Calculations on the first transition state in the aqueous cleavage of the Sn-O bond of Sn(OH)3-OSn(OH)2CH3 (a cluster model of a tin-oxo resist) by HF with H3O⁺ (3 further explicit waters, etchant at 1 mol/L, its parts already together, a path on which the metal first binds the new group; at this point: Sn-F forms and H transfer) with ωB97M-V/SMD//B3LYP-D4 yield a Sn–O(leaving group) Wiberg bond index of 0.36, an IAO charge on the central Sn atom of 1.98 e, an IAO atomic charge on the departing O atom of -0.83 e and a Wiberg bond index (WBI) for the incipient Sn–F bond of 0.04. With ωB97M-V/SMD//B3LYP-D4, we obtain for the second transition state in the aqueous cleavage of the Sn-O bond of SnF3-OSi(OH)3 (a cluster model of a silicate of Sn) by H2O2 (keeping its O-O bond) (3 further explicit waters, etchant at 1 mol/L, a path on which the metal first binds the new group; at this point: 2 H transfers) a Sn–O(leaving group) Wiberg bond index of 0.39, an IAO charge on the central Sn atom of 2.08 e and an IAO atomic charge on the departing O atom of -0.93 e.